DFT results

Cr_i diffusion in tantalum metal (Ta) [Im-3m] was studied in r2SCAN, where its Bader charge of Cr in the lowest-energy configuration equals -0.71 e, its local magnetic moment on Cr in the most stable configuration equals 0 μB, its relaxation volume in the lowest-energy state equals 18.0 Å³ and its d_min(Cr-Ta) in the lowest-energy configuration equals 2.22 Å.

Cr_i diffusion in titanium diboride (TiB2) [P6/mmm] was studied in r2SCAN, where its Bader charge on Cr at the saddle point equals 0.21 e, its Cr magnetic moment at the saddle point equals 0 μB, its transition-state relaxation volume equals 17.8 Å³, its nearest chromium-titanium distance at the transition state equals 1.79 Å and its nearest chromium-boron distance at the transition state equals 1.91 Å.

Cr diffusion via vacancies in platinum dialuminide (PtAl2) [Fm-3m] (substitutional on the Al site, paired with V_Al) was studied in r2SCAN, where its Bader charge on Cr at the saddle point equals 0.85 e, its Cr magnetic moment at the saddle point equals 3.45 μB, its transition-state relaxation volume equals -2.1 Å³, its nearest chromium-platinum distance at the transition state equals 2.58 Å and its nearest chromium-aluminum distance at the transition state equals 2.86 Å.

The Cr_i defect in titanium monocarbide (TiC) [Fm-3m] was studied in r2SCAN, where its Bader charge on Cr equals 0.90 e, its atomic magnetic moment of chromium equals 0 μB, its defect relaxation volume equals 20.4 Å³, its minimum Cr-C distance equals 1.84 Å and its minimum Cr-Ti distance equals 2.25 Å.

Within r2SCAN, Cr diffusion via vacancies in zirconium monocarbide (ZrC) [Fm-3m] (substitutional on the Zr site, paired with V_Zr) is found to have a Bader charge on Cr at the saddle point of 1.18 e, a Cr magnetic moment at the saddle point of 1.96 μB, a transition-state relaxation volume of 4.3 Å³ and a nearest chromium-carbon distance at the transition state of 1.85 Å.